DFT results

We ran B2GP-PLYP-D3(BJ)//ωB97X-D3(BJ) on gaseous ReH3⁻ (quartet, anion of: rhenium trihydride) (remark: the ion may have a lower form) and found that its electronic energy of the S = 5/2 state relative to the S = 3/2 state is 0.32 eV.

When the reaction SiMe3(NMe2) → SiMe3* + NMe2* (dissociative adsorption) on unpassivated monoclinic ZrO2(-111) surface (1.33 nm² cell) is calculated with HSE06-D3(BJ)//r²SCAN+rVV10 (remark: r2SCAN+rVV10 missed its lab check on barriers; a lower path may exist), the E_a from the adsorbed state is 0.96 eV, the transition-state energy relative to the separated reactants is -0.52 eV, the reverse reaction barrier is 0.59 eV and the energetic span δE, max(E_j − E_i) with state j after state i is 0.96 eV.